DFT results

r2SCAN+D3(BJ) predicts that Vac_Te^× (next to 1 Cd and 3 Zn) in ZnCdTe2 (space group No. 160) (28-atom cell, μ_i = μ_i(pure element)) (remark: doubtful: it includes the strain energy of another functional's geometry) has a defect formation energy of 3.14 eV. SevenNet-0+D3(BJ) (machine-learned potential) gives a neutral O vacancy (4-fold site) in CdZnSn2O6 (space group R3) (40-atom cell, from the pure elements) a defect formation energy of 3.76 eV. revPBE predicts that Vac_S^× in BiTlS2 (space group No. 166) (28-atom cell, μ_i = μ_i(pure element)) (remark: doubtful: it includes the strain energy of another functional's geometry) has a defect formation energy of 1.41 eV. PBEsol predicts that Vac_P^× (site 3 of 3) in Al5P3As2 (space group No. 8) (30-atom cell, μ_i = μ_i(pure element)) has a defect formation energy of 4.03 eV. PBEsol predicts that Vac_C^× in PbHgTi4C2 (space group No. 187) (32-atom cell, μ_i = μ_i(pure element)) has a defect formation energy of 3.19 eV. PBE+D3(BJ) gives Vac_H^× (site 2 of 2) in Mg3H4Se5 (space group No. 164) (36-atom cell, μ_i = μ_i(pure element)) a defect formation energy of 0.87 eV. SevenNet-l3i5 (machine-learned potential) predicts that H_i^× in Bi-I (32-atom cell, μ_i = μ_i(pure element)) has a defect formation energy of 0.79 eV. r2SCAN predicts that Va_Mo^× in MoVN2 (space group No. 194) (32-atom cell, μ_i = μ_i(pure element)) has a defect formation energy of 2.32 eV.